| Crystal | Symmetry | Functional | ΔEf [eV atom⁻¹] |
|---|---|---|---|
| Ba4Se3SI4 | No. 5 | PBEsol | -1.70 |